Simulation summary

We ran transition-state theory on PBEsol on Sn_1 on Rh(111) (remark: the same calculation in r2SCAN+rVV10 missed its lab check on barriers; only a scale, as the barrier is under 3 kT) and found that its single-path hopping rate in the most favorable direction at 250 °C is 9.7e+10 s⁻¹ and its single-path hopping rate in the most favorable direction at 400 °C is 1.8e+11 s⁻¹.

We ran r2SCAN on Ta_i migration in CZr (Fm-3m) (remark: not checked against measurements) and found that its migration energy for three-dimensional diffusion is 1.91 eV and its solution energy at the highest saddle point, relative to bulk Ta is 10.06 eV.

When an ordered monolayer of the thiol C18H38S (R-SH → RS* + H*, R = octadecyl, H* on a surface anion) on bare tetragonal SrTiO3(001), TiO2-ended (4.95 molecules per nm², 3 per cell) is calculated with optB88-vdW on rev-vdW-DF2 geometries (remark: this kind of calculation missed its lab check; such changes were mostly too negative; protons moved, so the layer isn't quite the equation's product), the work function shift relative to the uncoated surface, from the vacuum potential step in the absence of band bending is -0.28 eV.

We ran rev-vdW-DF2 on Ru(Me-amd)2(CO)2 adsorbed on Ru(0001) precovered with 5.0 CH3 per nm² (1.59 nm² cell, Me-amd: N,N'-dimethylacetamidinate) and found that its shortest Ru-Ru bond length at the adsorbate/surface interface is 2.75 Å, its shortest N–Ru bond length between adsorbate and surface is 2.24 Å, its shortest C–Ru bond length between adsorbate and surface is 2.07 Å, its shortest O–Ru bond length between adsorbate and surface is 2.15 Å, its maximum Ru–N bond distance in the adsorbate is 2.25 Å and its maximum C–N bond distance in the adsorbate is 1.48 Å.